DFT results

4H-SiC(11-20):H surface, neutral O atom on C's site, simulation box cross-sectional area: 1.07 nm2
functional: HSE06-D3(BJ)//r2SCAN+rVV10
remark: r2SCAN+rVV10 missed its lab check; its electronic state is in doubt; the dopant has lost some of that site's bonds
segregation energy from the fifth atomic layer to the top atomic layer, with that site's H gone to the gas as ½ H2 (negative if favourable): -1.50 eV